First-principles data

| Compound | Case | Method | Remark | Result |
|---|---|---|---|---|
| bare TiN(100) | ordered monolayer of the amine C10H6F17N (R-NH2 → RNH2*, R = 1H,1H,2H,2H-perfluorodecyl), 3.2 molecules per nm², 2 per cell | rev-vdW-DF2 | not checked against measurements | reaction energy per molecule (from the uncoated surface and the gas, negative if favourable) -1.60 eV; reaction energy per area (from the uncoated surface and the gas, negative if favourable) -5.1 eV/nm²; work function of the uncoated surface 3.18 eV |
| bare GaN(10-10) | ordered monolayer of the carboxylic acid C12H24O3 (R-COOH → RCOO* + H*, R = 11-hydroxyundecyl, H* on a surface anion), 2.43 molecules per nm², 2 per cell | rev-vdW-DF2 | not checked against measurements | reaction energy per molecule (from the uncoated surface and the gas, negative if favourable) -4.22 eV; reaction energy per area (from the uncoated surface and the gas, negative if favourable) -10.3 eV/nm² |
| bare tetragonal SrTiO3(001), SrO-ended | ordered monolayer of the alcohol C18H38O (R-OH → RO* + H*, R = octadecyl, H* on a surface anion), 4.95 molecules/nm², 3 per cell | rev-vdW-DF2 | not checked against measurements | reaction energy per molecule (from the uncoated surface and the gas, negative if favourable) -2.68 eV; reaction energy per area (from the uncoated surface and the gas, negative if favourable) -13.3 eV/nm² |
| bare Al(111) | ordered monolayer of the phosphonic acid C12H11O3P (R-PO(OH)2 → RPO3H* + ½ H2, R = biphenyl-4-yl), 4.15 molecules per nm², 2 per cell | BEEF-vdW on rev-vdW-DF2 geometries | not checked against measurements; a thicker slab binds a little more weakly; a proton has passed between the heads, so the equation gives their average form | reaction energy per molecule (from the uncoated surface and the gas, negative if favourable) -2.57 eV |
| hexagonal 4H-SiC(0001) with one OH per top-layer Si | ordered monolayer of the aminosilane C10H12F5NSi (O-H* + R-SiMe2(NMe2) → O-SiMe2R* + HNMe2, R = pentafluorophenyl), 2.04 molecules/nm², 1 per cell | BEEF-vdW on rev-vdW-DF2 geometries | not checked against measurements; on the hexagonally stacked one of this polytype's two terraces | reaction energy per molecule (from the uncoated surface and the gas, negative if favourable) 0.09 eV |
| uncoated TiC(100) substrate | ordered monolayer of the amine C12H27N (R-NH2 → RNH2*, R = dodecyl), 5.36 molecules/nm², 1 per cell | BEEF-vdW on rev-vdW-DF2 geometries | not checked against measurements | reaction energy per molecule (from the uncoated surface and the gas, negative if favourable) -1.15 eV; work function of the uncoated surface 4.64 eV |
| clean Ag(111) | ordered monolayer of the phosphonic acid C2H7O3P (R-PO(OH)2 → RPO3H* + ½ H2, R = ethyl), 4.63 molecules/nm², 1 per cell | BEEF-vdW on rev-vdW-DF2 geometries | not checked against measurements | reaction energy per molecule (from the uncoated surface and the gas, negative if favourable) -0.69 eV; work function of the uncoated surface 4.65 eV |
| clean Co(0001) | ordered monolayer of the amine C10H6F17N (R-NH2 → RNH2*, R = 1H,1H,2H,2H-perfluorodecyl), 3.81 molecules/nm², 2 per cell | optB88-vdW on rev-vdW-DF2 geometries | not checked against measurements | reaction energy per molecule (from the uncoated surface and the gas, negative if favourable) -2.09 eV |